Simulation summary

crystal	symmetry	case	method	result
Au2Zn2In	I4/mmm	Pb substituting for In, 1 in 5	HSE06	density of states within about 0.4 eV of the Fermi energy 0.267 states/eV per atom
NiAl₂O₄	#141	Co substitutional on Ni (Co_Ni), site fraction 1/4	r2SCAN	density of states within about 0.4 eV of the Fermi energy 0.357 states/eV per atom; degree of spin polarisation around EF -100 %; total spin moment ms of the cell 9 μB; maximum local spin moment 2.644 μB
Ba2PtInO6	Fm-3m	neutral B interstitial, 30-atom cell	PBEsol	density of states within about 0.4 eV of the Fermi energy 0.097 states/eV per atom
Mg₃RhAl₃Si₂	#157	neutral Mg antisite on the Al site (Mg_Al), calculated in a cell of 54 atoms	LDA	density of states within about 0.4 eV of the Fermi energy 0.328 states/eV per atom
SrPd₆Sb₄	#187	neutral Pd antisite on the Sb site (Pd_Sb) (9-fold site), calculated in a cell of 33 atoms	LAK	density of states within about 0.4 eV of the Fermi energy 0.497 states/eV per atom
Rh₅Co₇	#156	-	TM	density of states within about 0.4 eV of the Fermi energy 1.101 states/eV per atom; degree of spin polarisation around EF -20.32 %; maximum local spin moment 1.944 μB
LaPt₂Zn₃	#191	-	LDA	density of states within about 0.4 eV of the Fermi energy 0.495 states/eV per atom
LaY₃As₄	#65	-	PBEsol	density of states within about 0.4 eV of the Fermi energy 0.131 states/eV per atom
TaW₆Mo	#65	neutral Mo vacancy (V_Mo), calculated in a cell of 32 atoms	r2SCAN	density of states within about 0.4 eV of the Fermi energy 0.463 states/eV per atom
Ba2LaFe3O9	P-3m1	neutral La-on-Ba antisite, 45-atom cell	vdW-DF-C09	density of states within about 0.4 eV of the Fermi energy 0.366 states/eV per atom; degree of spin polarisation around EF -45.34 %; total spin moment ms of the cell 31.07 μB; maximum local spin moment 2.980 μB
Pt₁₂AgZn₃	#123	neutral Pt vacancy (V_Pt) (site 5 of 5), calculated in a cell of 32 atoms	PBEsol	density of states within about 0.4 eV of the Fermi energy 0.774 states/eV per atom
Ba₇Bi₃O₂	#139	-	PBEsol	density of states within about 0.4 eV of the Fermi energy 0.455 states/eV per atom
BaLaTi₂O₆	#123	neutral Ti vacancy (V_Ti), calculated in a cell of 30 atoms	HSE06	density of states within about 0.4 eV of the Fermi energy 0.292 states/eV per atom
CaPdAl₆	#123	Cu substitutional on Pd (Cu_Pd), site fraction 1/4	r2SCAN	density of states within about 0.4 eV of the Fermi energy 0.258 states/eV per atom
Ni₇Au₂	#162	neutral Au vacancy (V_Au), calculated in a cell of 27 atoms	r2SCAN	density of states within about 0.4 eV of the Fermi energy 1.017 states/eV per atom; degree of spin polarisation around EF -68.84 %; maximum local spin moment 0.927 μB
Sc₁₀Ga₃As₃	#189	Ge substitutional on Ga (Ge_Ga), site fraction 1/6	HSE06	density of states within about 0.4 eV of the Fermi energy 0.434 states/eV per atom
Mo₃ReS₄Se₄	#156	I substitutional on Se (I_Se) (site 3 of 4), site fraction 1/12	optB88-vdW	density of states within about 0.4 eV of the Fermi energy 0.463 states/eV per atom
Ti₃CrAl₂C₂	#156	-	vdW-DF	density of states within about 0.4 eV of the Fermi energy 0.490 states/eV per atom
Sc₄S	#166	Se substitutional on S (Se_S), site fraction 1/7	r2SCAN	density of states within about 0.4 eV of the Fermi energy 1.263 states/eV per atom
Nb₂Pt₉Au	#123	-	PBEsol	density of states within about 0.4 eV of the Fermi energy 0.521 states/eV per atom
ordered Ta₀.₇₅Nb₀.₂₅Ru₃	#229	-	GAM	density of states within about 0.4 eV of the Fermi energy 1.199 states/eV per atom; enthalpy of mixing ΔH_mix from the Pm3̄m end members NbRu₃ and TaRu₃ -0.152 meV atom⁻¹
V₅Al₃	#12	W substitutional on vanadium (W_V) (next to 4 Al and 8 V), site fraction 1/20	BEEF-vdW	density of states within about 0.4 eV of the Fermi energy 0.879 states/eV per atom
ZrAgCu	P-6m2	-	SG4	density of states within about 0.4 eV of the Fermi energy 0.657 states/eV per atom
LaPdNiSb₂	#129	neutral Sb antisite on the Pd site (Sb_Pd), calculated in a cell of 30 atoms	vdW-DF2	density of states within about 0.4 eV of the Fermi energy 0.449 states/eV per atom